crystal, space group, system, expt., method, remark, result
SiO2, C2/c, "-2.25% uniaxial strain along [100], other dimensions held", unstrained SiO2 (phase not stated): band gap 9.0 eV (indirect), HSE06@PBE, -, computed band-gap energy 7.74 eV
WSSe, P-3m1, "ordering with P-3m1 symmetry, 0% of pairs unlike", -, PET-OMat-S+D3(BJ) (machine-learned potential), -, E_form -0.74 eV/atom
Ge2Si3, R3m, under biaxial strain of +2% in the (0001) plane, -, r²SCAN, doubtful, CBM effective mass 0.32 mₑ
TiWSe3Te, -, "nanosheet, ε_biax = -0.75% in plane", -, revPBE, doubtful, E_vac − E_F 5.30 eV
Hg2SSe, Amm2, constrained to the Pb2SSe lattice, -, rVV10, -, average v_F 2.740 10⁵ m/s
ReSeTe, Pm, -, -, PBE+D3(BJ), -, E_form -0.10 eV/atom
Cr3BaO7, Pmmn, -, -, PBE+U, -, mean atomic volume 15.2 Å³ per atom
AlGaAs2, Pmc21, -, -, PBEsol, doubtful, static dielectric constant κ 13.1
OsVLi2O6, R3, -, -, PBE, -, mean atomic volume 9.8 Å³ per atom
Cs4Au6S5, P31m, "+1.5% uniaxial strain along [0001], other dimensions held", -, PBEsol, -, ⟨d_NN⟩ 2.624 Å; smallest first-neighbour distance of sulfur 2.298 Å; longest S–neighbour distance in the first coordination sphere 2.305 Å
Ag2Li, P2/m, uniaxial strain ε = +1.5% along [010], -, PBE, -, density of states N(E) averaged over approximately E_F ± 0.2 eV 0.256 states/eV per atom
WHfLi2O6, R3, -, -, PET-OMat-S (machine-learned potential), -, shear modulus (VRH average) 92.17 GPa; polycrystalline Young's modulus (Hill) 223.5 GPa; elastic tensor component C11 233.9 GPa; elastic tensor component C12 46.38 GPa; elastic tensor component C13 89.59 GPa; elastic tensor component C33 257.0 GPa
Zr3SSe5, -, nanosheet, -, HSE06, -, E_vac − E_VBM 6.18 eV
HfSSe, P2/m, "+3% biaxial strain in the (100) plane, other dimensions held", -, LDA, -, total energy per atom referenced to zero strain 17.50 meV atom⁻¹; direction-averaged in-plane stress σ_ip (positive for tension) 4.405 GPa
cubic SrF2, Fm-3m, under biaxial strain of +0.8% in the (110) plane, -, HSE06@PBE, -, computed band-gap energy 9.03 eV
Mg2CdZnO4, P4/mmm, -0.5% biaxial strain in the (100) plane, -, PBE, without LO-TO splitting, highest phonon wavenumber at q = 0 (without LO–TO splitting) 556 cm⁻¹